Computed values

formula & space group & case & method & remark & result & experiment \\
\hline
B1 Ga1 P2 & P3m1, no. 156 & B_i^{0}, simulation box of 36 atoms & DFT (PBEsol) & - & maximum displacement of a host atom from its unrelaxed position 0.872 Å & - \\
Al2 Cu1 Ni1 & P4/mmm, no. 123 & - & DFT (PBE) & - & average DOS within approximately ±0.2 eV of the Fermi level 0.225 states/eV per atom & - \\
caesium bismuth bromide perovskite & - & - & DFT (PBEsol) & - & ε∞ (isotropic average) 4.203; mean long-wavelength refractive index 2.050; birefringence Δn (ne − no) -0.002 & - \\
cadmium(II) telluride & - & (110) slab, film 9.1 angstroms in thickness & DFT (PBEsol) & - & conduction band minimum below the vacuum level 3.87 eV & CdTe (zinc blende, F-43m): electron affinity = 4.3 eV \\
antimonselite (diantimony triselenide) & - & two-dimensional (2D) nanosheet, 2-layer & r²SCAN+D3(BJ) & - & cleaving energy 0.45 J/m² & - \\
CuInO2 & P3m1 & (11-20) surface, 7.0 Å film & DFT (PBE) & - & surface formation energy 0.52 J/m² & - \\
As3 Ga2 In2 Sb1 & P3m1, no. 156 & v_In^{0} (next to 1 As and 3 Sb), simulation box of 32 atoms & rev-vdW-DF2 & - & average nearest-neighbor outward relaxation at the defect site -0.497 Å; maximum displacement of a host atom from its unrelaxed position 0.533 Å & - \\
Mo1 Se4 W1 & C2/m, no. 12 & two-dimensional (2D) nanosheet, 2-layer & PBE+D3(BJ) & - & mean nearest-neighbour (NN) spacing 2.531 Å; distance between the outermost atomic planes 9.751 Å; mean interlayer spacing ⟨d⟩ 6.391 Å & - \\
GeAsSe & Pnna & sheet, 2 layers & r2SCAN meta-GGA & - & ionization potential 5.89 eV & - \\
Lu2 Zn17 & R-3m, no. 166 & - & PET-OMat-S (machine-learned potential) & - & heat of formation -0.21 eV per atom & - \\
S4 Se2 W3 & Cm, no. 8 & two-dimensional (2D) nanosheet, 1-layer-thick film & r²SCAN+rVV10 & doubtful & conduction band minimum below the vacuum level 3.99 eV & - \\
Ba1 Pb1 S2 & R-3m, no. 166 & - & GLLB-SC & - & effective mass of electrons 0.34 m_0 & - \\